| Compound | Symmetry | System | Theory | Remark | Surface formation energy [J m⁻²] |
|---|---|---|---|---|---|
| SrZnSn₂O₆ | No. 146 | (0001) surface plane | r²SCAN | - | 0.61 |
| Ca₂Mg(CO₃)₃ | No. 165 | (101̄4) surface plane | r²SCAN | - | 0.54 |
| Mg4B6O12S | I-43m | (111) surface | r²SCAN | - | 1.41 |
| Ti₃GaC₂ MAX phase | - | (101̄0) surface plane | r²SCAN | - | 2.10 |
| NaCl-type VH | - | (210) surface plane | r²SCAN | - | 1.66 |
| Cs₂TlAs₃P₄ | No. 36 | (100) surface plane | r2SCAN+rVV10 | - | 0.24 |
| Cs₂Te₂S | No. 62 | (201) surface plane | r²SCAN | - | 0.14 |
| C14 Ta₂Ni₃Si | - | (101̄2) surface plane | r²SCAN | - | 2.84 |
| (B₃P₄H₁₆)(BF₄) | No. 1 | (111) surface plane | r2SCAN+rVV10 | - | 0.16 |
| ZnAl₂GeN₄ | No. 121 | (103) surface plane | r²SCAN | - | 2.66 |
| Cs₂Au₆Br | No. 147 | (0001) surface plane, same facet, different termination | r2SCAN+rVV10 | - | 0.57 |
| Pd₂Ga | No. 62 | (101) surface plane | r²SCAN | - | 1.51 |
| P₂Te₂S | No. 166 | (011̄8) surface plane | r2SCAN+rVV10 | perhaps lowered by a distortion | 0.18 |
| Cs2RbHf3Ge3SbO16 | Cmc21 | (010) surface | r²SCAN | perhaps lowered by a distortion | 0.94 |
| NF₃ | No. 198 | (110) surface plane | r2SCAN+rVV10 | perhaps lowered by a distortion | 0.06 |
| Cu₂InAlSe₃S | No. 1 | (010) surface plane | r²SCAN | - | 0.45 |
| PdCu5Zn6 | P-3m1 | (01-13) surface | r²SCAN | - | 1.43 |
| Sc₄Zr₂Tc₃Al₃ | No. 164 | (011̄2) surface plane | r²SCAN | - | 1.89 |
| Co3Ge4Si3 | Im-3m | (110) surface, no spin | r²SCAN | - | 1.17 |
| Na₂MgSiS₄ | No. 121 | (110) surface plane | r2SCAN+rVV10 | may be polar | 1.20 |
| Ca₆Pb₂ON | No. 225 | (100) surface plane | r²SCAN | - | 0.90 |
| Tm₆BiO₁₂ | No. 148 | (213̄1) surface plane | r²SCAN | - | 1.01 |
| Sr₄Si₄C₃ | No. 4 | (100) surface plane | r²SCAN | - | 0.55 |
| Li2Mg12ScAlO16 | P4/mmm | (001) surface | r2SCAN+rVV10 | - | 1.22 |